Simulation summary

Formula, Symmetry, Method, Rigidity modulus [GPa], E-modulus [GPa], Poisson's ratio ν, Volumetric mass density [g/cm^3], Bulk modulus of elasticity [GPa], Universal anisotropy factor AU
Ni-Rh-Pt compound Ni5RhPt4, #123, r2SCAN meta-GGA, 103, 270, 0.31, 15, 234, 0.53